Relaxed structures from a DFT study of interstitial H near the interface of amorphous La2O3 on amorphous SiO2

They can include metastable forms and reference structures, such as a clean host or a free molecule. Learned potentials proposed many of the starting structures, and made any amorphous part.

A periodic cell (HLa72O248Si70, charge -1), relaxed in HSE06:
391
Lattice="11 11 0 -11 11 0 0 0 26.0342" pbc="T T T"
Si 1.313 3.847 0.049
Si 1.374 14.938 0.03
La 4.885 10.43 0.085
La -6.09 10.468 0.191
O -5.233 8.073 0.305
O 0.982 8.118 0.342
O 5.611 8.09 0.284
O 0.943 19.22 0.285
La 1.346 11.913 0.433
La -9.607 11.82 0.525
O 7.424 10.753 0.57
O -3.562 10.882 0.713
La -2.313 2.944 0.795
O 9.986 11.398 0.83
O -0.999 11.458 0.849
La -2.254 14.095 0.82
O 2.736 14.385 0.795
O 0.055 3.234 0.86
O 2.659 3.37 0.868
La -0.689 6.375 0.882
O 0.14 14.314 0.862
La -0.612 17.48 0.909
O 2.99 10.464 1.063
O -8.012 10.239 1.173
H -6.264 12.504 1.192
La 2.819 6.865 1.332
La 2.844 18.279 1.409
O 5.98 14.346 1.586
O -4.646 14.469 1.559
O -2.224 4.886 2.194
O -2.088 16.025 2.275
O 5.342 10.64 2.445
O -1.485 8.023 2.485
La -3.656 8.967 2.547
La 7.226 9.084 2.538
O 0.934 5.997 2.573
O -5.57 10.41 2.605
O 1.01 17.248 2.556
O -1.495 19.386 2.6
La -4.52 5.383 2.809
La -4.449 16.444 2.785
O 4.15 5.647 2.927
O 1.331 11.971 2.857
O 8.469 12.986 2.86
O -2.357 13.091 2.916
O 4.133 16.87 2.926
O -9.684 11.921 2.974
La -4.679 12.581 3.196
La 2.698 15.063 3.224
O 2.767 8.166 3.305
La 10.038 11.03 3.292
La -0.849 11.157 3.307
La 2.721 3.805 3.351
La 3.002 10.449 3.418
La 6.204 12.643 3.422
O -8.294 8.379 3.479
La -7.809 10.644 3.528
O 6.344 7.586 4.046
O -4.574 7.494 4.088
La 0.226 7.526 4.12
O -6.845 13.262 4.127
La -1.392 3.902 4.212
La 0.166 18.599 4.227
O 3.842 13.412 4.282
La -1.455 14.909 4.337
O -2.835 10.106 4.439
O 7.908 10.251 4.444
O -4.107 4.109 4.559
O 0.616 9.796 4.612
O -3.983 15.326 4.619
O 1.001 14.851 4.78
O 0.971 3.644 4.873
La 4.015 7.069 4.941
O 0.25 20.844 4.94
O -0.928 1.663 5.013
La -6.993 7.213 4.985
O -0.678 12.651 5.084
O -4.437 12.555 5.513
O 3.554 4.886 5.606
O -1.021 5.763 5.626
La 1.56 12.726 5.554
O 6.277 12.497 5.712
O 3.566 16.056 5.652
O -1.007 16.862 5.682
La 1.177 1.499 5.779
O 3.091 10.746 5.926
O 1.788 7.333 6.04
O -8.036 10.729 6.027
La -3.628 8.507 6.123
La 7.346 8.529 6.112
La -5.62 14.431 6.073
O 1.756 18.401 6.103
La 5.267 14.542 6.189
La -2.451 11.923 6.415
La 8.387 11.975 6.398
La 1.412 5.118 6.746
La 1.416 16.197 6.758
O 5.206 8.14 6.88
O -5.802 8.188 6.904
La 1.346 9.495 6.899
La 1.281 20.454 7.07
O -2.243 14.093 7.513
O -2.309 3.028 7.588
O -3.699 10.321 7.597
O 7.317 10.328 7.643
O -0.554 10.711 7.602
O 1.477 2.757 7.712
La 4.807 10.565 7.677
O 10.552 11.164 7.74
O 1.497 13.785 7.655
La -2.234 5.515 7.765
La -6.182 10.49 7.768
La -2.228 16.624 7.772
O -2.427 7.772 7.943
O -2.253 18.917 7.869
O -4.774 4.901 8.092
O -4.724 15.934 8.091
O -5.98 13.002 8.2
O 4.965 13.009 8.28
O -0.113 5.19 8.59
O 2.745 9.963 8.631
O -0.099 16.271 8.612
O -8.224 9.822 8.699
O 2.888 5.39 8.829
O 2.901 16.422 8.86
La -6.154 6.779 9.05
La 4.818 6.764 9.015
La -0.447 2.752 9.151
La -1.782 9.655 9.162
La 9.254 9.83 9.165
La -3.978 13.924 9.172
La -0.449 13.902 9.155
La -7.83 13.948 9.314
La 6.987 13.897 9.251
La 3.138 13.958 9.351
O -5.824 9.141 9.831
O 5.113 9.14 9.817
O -2.062 12.361 9.973
O -2.473 4.471 10.127
O 8.875 12.328 10.062
O -2.414 15.477 10.107
La 1.136 6.053 10.418
La 1.181 17.102 10.438
O -0.02 8.415 10.52
O 0.08 19.557 10.51
O 1.141 3.641 10.692
O 1.147 14.694 10.711
La 2.89 9.824 10.839
O -8.349 12.205 10.849
La -8.154 9.799 10.906
O 2.636 12.229 10.888
O -4.884 6.571 11.129
O 6.122 6.567 11.085
O 3.17 7.247 11.11
O 3.191 18.271 11.151
O -2.549 9.831 11.442
O 8.457 9.813 11.417
O -4.48 13.387 11.5
O -6.843 14.783 11.479
O 4.161 14.794 11.509
O 6.502 13.369 11.566
La -4.642 8.844 11.714
La 6.353 8.833 11.667
La -2.978 5.326 12.094
La -2.438 12.157 12.146
La -2.989 16.325 12.075
La 8.513 12.144 12.233
O 4.848 10.527 12.431
Si -5.617 14.149 12.352
Si 5.37 14.155 12.398
La 2 2.569 12.508
O -6.188 10.496 12.468
La 1.997 13.592 12.539
O -0.335 6.218 12.646
La -0.74 8.719 12.64
O -0.311 17.264 12.631
La -0.74 19.742 12.626
La 4.238 6.073 12.737
La 4.259 17.08 12.775
O 0.027 1.467 13.025
O 1.548 9.689 13.029
O 0.022 12.481 12.988
O -9.476 9.709 13.068
O -5.002 15.421 13.128
O -2.173 3.365 13.246
O 1.951 5.019 13.199
O -2.172 14.375 13.227
O 5.998 15.421 13.171
O 1.957 16.045 13.21
O -6.382 13.066 13.345
O -2.819 18.564 13.347
O -2.814 7.565 13.364
O 4.59 13.075 13.382
Si -6.286 11.472 13.72
Si 4.729 11.47 13.706
Si 0.578 5.59 13.827
Si 0.581 16.624 13.823
O -5.312 7.667 13.904
O 5.679 7.665 13.859
O -1.498 10.711 13.962
O 9.502 10.692 13.99
Si -0.406 0.781 14.436
Si -0.403 11.794 14.403
Si -8.973 10.204 14.502
Si 2.036 10.183 14.469
O -7.709 11.238 14.473
O 3.324 11.185 14.466
Si -3.86 7.725 14.598
Si 7.123 7.719 14.573
O 6.08 11.336 14.629
Si -1.547 3.484 14.716
O -0.242 4.467 14.681
O -4.958 11.323 14.662
Si -1.546 14.496 14.697
O -0.256 15.502 14.66
O 0.956 6.799 14.908
O 0.959 17.828 14.91
O -10.154 11.076 15.228
O 0.862 11.086 15.173
O -1.075 2.03 15.29
O -8.478 8.897 15.344
O 2.487 8.88 15.341
O -1.045 13.05 15.266
O 3.531 6.347 15.407
O -3.639 9.146 15.368
O 7.329 9.132 15.364
O 3.528 17.353 15.42
O -2.708 4.103 15.692
O -3.558 6.595 15.73
Si 2.229 7.346 15.732
O -2.709 15.096 15.682
O -3.582 17.582 15.701
Si 2.235 18.367 15.734
Si -4.293 10.507 15.901
Si 6.697 10.507 15.889
O -5.342 15.752 16.178
O 5.663 15.775 16.194
Si -3.737 5.14 16.379
Si -3.745 16.13 16.365
Si 4.246 5.409 16.583
Si 4.25 16.429 16.601
O -3.183 11.412 16.657
O 7.809 11.381 16.683
O 3.127 4.297 16.95
O -5.485 10.186 16.944
O 5.463 10.226 16.896
O 3.142 15.31 16.98
O 2.097 7.317 17.35
O 2.096 18.349 17.349
O 1 2.862 17.731
O 0.984 13.895 17.725
O 4.491 6.401 17.837
O 4.491 17.435 17.844
O -3.379 5.15 17.974
Si -2.699 12.149 18.004
Si 8.298 12.137 18.021
O -3.386 16.149 17.962
O -1.094 1.319 18.113
O -1.092 12.337 18.089
Si 2.402 3.527 18.174
O -3.416 13.587 18.19
O 7.591 13.583 18.182
Si 2.394 14.529 18.182
Si 3.342 7.408 18.4
Si 5.19 9.864 18.437
Si 3.337 18.44 18.401
O 3.92 8.89 18.521
Si -5.792 9.867 18.486
O -7.083 8.917 18.552
O -7.559 13.384 18.628
O 3.402 13.351 18.618
Si -0.224 2.533 18.745
Si -0.233 13.545 18.74
O -1.207 3.819 18.884
Si -2.826 3.929 18.883
O -1.22 14.825 18.901
Si -2.841 14.936 18.89
O 6.528 9.148 19.047
O -4.49 9.147 19.165
O -6.146 11.237 19.265
O 4.826 11.211 19.258
O -3.116 11.321 19.309
O 7.864 11.335 19.343
O 1.979 4.53 19.382
O 1.977 15.517 19.405
O 2.889 6.912 19.84
Si -7.215 12.314 19.786
Si 3.762 12.292 19.781
O 2.859 17.93 19.826
Si 7.611 9.901 19.997
Si -3.383 9.94 20.055
O 0.379 2.169 20.21
O 9.059 9.197 20.209
O -8.557 11.544 20.245
O 0.371 13.152 20.198
O -1.952 9.218 20.298
O 2.428 11.527 20.28
O -3.315 4.043 20.417
O -3.332 15.06 20.422
Si 2.505 5.517 20.547
Si 2.524 16.529 20.538
O -6.589 13.161 21.012
O 4.406 13.169 20.983
O 3.808 4.79 21.147
Si -9.88 12.003 21.071
Si 1.102 12.008 21.093
O 3.875 15.831 21.071
O 0.07 21.792 21.123
O 0.343 8.226 21.228
O 0.039 10.813 21.228
O 0.344 19.204 21.178
Si -0.727 20.408 21.289
Si -0.74 9.412 21.38
O 6.838 10.11 21.388
O -4.11 10.268 21.449
O 1.469 5.939 21.726
O 1.513 16.943 21.741
Si 4.42 14.534 21.844
Si -6.6 14.507 21.906
Si -3.515 3.83 21.999
Si -3.532 14.82 22.005
O 2.873 8.076 22.246
Si 1.363 18.505 22.232
O 2.888 19.107 22.219
Si 1.346 7.484 22.266
O 5.902 14.854 22.341
O -5.11 14.865 22.35
O -9.348 12.525 22.504
O 1.643 12.572 22.509
O -2.976 13.372 22.509
O 8.044 13.398 22.536
O -1.442 20.448 22.723
O -2.86 5.051 22.811
O -1.439 9.367 22.822
O -2.848 16.002 22.842
Si 6.323 10.074 22.885
Si -4.696 10.166 22.918
O -6.245 9.738 23.021
O 4.773 9.669 23.085
O 3.526 14.343 23.176
O -7.455 14.248 23.252
Si -7.113 8.426 23.432
Si 3.88 8.358 23.46
O 6.404 11.541 23.552
O -4.635 11.606 23.648
O 7.198 9.022 23.733
O 0.839 18.825 23.718
O 4.897 7.173 23.831
O -6.068 7.27 23.827
O 0.839 7.758 23.768
O -3.844 9.091 23.767
Si -8.543 13.123 23.791
Si 2.47 13.215 23.754
Si 7.558 12.646 23.905
Si -3.434 12.693 23.925
O -1.947 18.143 23.92
Si -2.214 19.712 23.91
Si -2.281 8.732 24.018
O -2.097 7.149 24.151
Si -2.756 5.666 24.306
Si -2.658 16.723 24.277
O -2.214 11.874 24.621
O 8.799 11.859 24.6
O 1.377 14.031 24.644
O 1.353 2.92 24.685
O -7.958 8.731 24.788
O 3.048 8.684 24.821
O 0.943 10.31 24.795
O -10.041 10.385 24.754
O -7.682 12.233 24.816
O 3.36 12.343 24.771
Si 1.344 19.871 24.915
O -4.234 5.868 24.985
Si 1.348 8.803 24.979
O 6.946 13.665 24.964
O -3.971 13.776 24.951
O -4.056 17.092 25.021
O -1.866 4.857 25.324
Si 5.522 6.813 25.316
Si -5.505 6.851 25.319
O 9.225 9.303 25.342
O -1.757 15.97 25.336
O -1.859 9.356 25.439
La 4.856 14.585 25.705
O 1.312 5.416 25.869
Si 8.862 10.806 25.886
La -6.119 14.347 25.858
O 1.368 16.511 25.914
O 4.595 5.698 26.008
Si -2.164 10.883 25.95
O 4.447 16.847 26.008
